DFT results

Calculations on a (11-20) slab of ZnMn<sub>2</sub>C (~8 Å thick, indexed on the ordered crystal's axes, outermost Mn replaced by Cr) with r²SCAN yield a density of states N(E) averaged over approximately E<sub>F</sub> ± 0.2 eV of 0.453 states/eV per atom, an electron spin polarization in an energy window around E<sub>F</sub> of -0.36 % and a largest local magnetic moment (spin contribution) of 2.531 μB. Calculations on the (110) surface of TiNbMnRu [F-43m] (8.6 Å film) with GGA-PBEsol yield a density of states N(E) averaged over approximately E<sub>F</sub> ± 0.2 eV of 0.871 states/eV per atom.